Relaxed structures from a DFT study of perovskite CaTiO3 with 1 Sc for Ti and 1 Ta for Ti in 8 formula units; lowest arrangement found, stress-free

They can include metastable forms, forms that only their symmetry keeps from distorting, and reference structures, such as a clean host or a free molecule. Many lattices were held, and may come from another functional. Learned potentials proposed many of the starting structures, and made any amorphous part.

A crystal, started in the perovskite structure (8 Ca, 24 O, 1 Sc, 1 Ta and 6 Ti atoms), relaxed in PBEsol with the lattice free:
40
Lattice="7.6813 -0.0892 -0.0103 -0.0893 7.6966 0.0045 -0.0103 0.0045 7.6483" pbc="T T T"
O 2.15 2.379 -0.001
Ca 4.073 3.688 0.02
O 5.964 6.042 0.011
Ca 3.966 7.369 0.017
Ca 0.128 7.48 0.044
Ca 0.078 3.646 0.064
O 1.453 5.496 0.076
O 2.266 0.017 1.533
O 0.027 1.625 1.569
O 6.052 3.773 1.621
O 3.827 5.414 1.578
Ti 1.883 1.812 1.884
Ti 1.825 5.669 1.929
Ti 5.691 5.676 1.918
Ti 5.71 1.857 1.958
O 5.495 -0.06 2.183
O 3.859 2.184 2.235
O 1.597 3.818 2.27
O -0.047 6.078 2.253
O 2.32 6.005 3.74
Ca 7.426 -0.004 3.8
Ca 3.761 0.105 3.759
O 1.701 1.424 3.805
O 6.159 2.047 3.806
Ca 3.606 3.989 3.779
Ca 7.465 3.975 3.793
O 5.484 5.358 3.805
O 1.521 3.763 5.304
O 5.422 -0.027 5.432
O 3.851 2.256 5.381
O 7.557 6.073 5.403
Ta 1.916 1.899 5.732
Sc 1.871 5.75 5.729
Ti 5.73 1.784 5.763
Ti 5.737 5.621 5.764
O 6.106 3.771 6.02
O 2.334 0.043 6.14
O -0.008 1.559 6.079
O 3.874 5.367 6.078
O 5.369 1.663 7.629

A crystal, started in the perovskite structure (8 Ca, 24 O, 1 Sc, 1 Ta and 6 Ti atoms), relaxed in r2SCAN+rVV10 with the lattice free:
40
Lattice="7.6872 -0.0802 -0.0086 -0.0802 7.7022 0.0037 -0.0086 0.0037 7.661" pbc="T T T"
O 2.157 2.373 0
Ca 4.079 3.7 0.021
O 5.98 6.038 0.012
Ca 3.982 7.39 0.018
Ca 0.135 7.492 0.045
Ca 0.083 3.659 0.06
O 1.475 5.501 0.078
O 2.269 0.019 1.543
O 0.033 1.627 1.583
O 6.063 3.781 1.635
O 3.839 5.427 1.587
Ti 1.902 1.825 1.89
Ti 1.855 5.679 1.928
Ti 5.719 5.692 1.919
Ti 5.732 1.864 1.954
O 5.508 -0.056 2.179
O 3.87 2.186 2.233
O -0.037 6.077 2.247
O 1.613 3.82 2.271
O 2.316 6.011 3.746
Ca 7.456 0.002 3.804
Ca 3.778 0.097 3.768
O 1.716 1.434 3.815
O 6.163 2.051 3.816
Ca 3.633 3.989 3.788
Ca 7.488 3.982 3.801
O 5.498 5.382 3.812
O 1.532 3.763 5.326
O 3.862 2.259 5.401
O 7.575 6.081 5.418
O 5.433 -0.022 5.454
Ta 1.929 1.9 5.742
Sc 1.886 5.755 5.74
Ti 5.75 1.799 5.767
Ti 5.752 5.64 5.767
O 6.122 3.779 6.02
O 2.341 0.046 6.145
O 0.002 1.557 6.083
O 3.891 5.373 6.079
O 5.393 1.673 7.644

A crystal, started in the perovskite structure (8 Ca, 24 O, 1 Sc, 1 Ta and 6 Ti atoms), relaxed in LDA with the lattice free:
40
Lattice="7.6057 -0.0973 -0.0085 -0.0975 7.6101 0.0046 -0.0085 0.0046 7.5727" pbc="T T T"
O 2.137 2.362 0.007
Ca 4.056 3.638 0.019
O 5.905 5.972 0.012
Ca 3.932 7.281 0.021
Ca 0.142 7.393 0.048
Ca 0.082 3.598 0.063
O 1.417 5.421 0.075
O 2.248 0.001 1.514
O 0.017 1.596 1.552
O 5.995 3.718 1.602
O 3.778 5.337 1.555
Ti 1.894 1.82 1.876
Ti 5.687 1.825 1.911
Ti 1.838 5.627 1.901
Ti 5.653 5.619 1.894
O 3.814 2.152 2.226
O -0.055 6.013 2.236
O 5.337 7.536 2.178
O 1.574 3.762 2.259
Ca 3.732 0.121 3.725
Ca 3.566 3.945 3.739
O 2.303 5.94 3.707
Ca 7.358 -0.004 3.759
O 1.683 1.386 3.77
O 6.11 2.016 3.778
Ca 7.389 3.943 3.756
O 5.421 5.278 3.771
O 1.495 3.718 5.241
O 3.82 2.224 5.318
O 7.484 5.993 5.337
O 5.37 -0.05 5.377
Ti 5.694 1.787 5.689
Ta 1.904 1.873 5.677
Ti 5.669 5.586 5.69
Sc 1.853 5.68 5.675
O -0.008 1.529 6.038
O 6.049 3.71 5.972
O 3.831 5.284 6.026
O 2.321 0.032 6.104
O 5.308 1.629 7.564
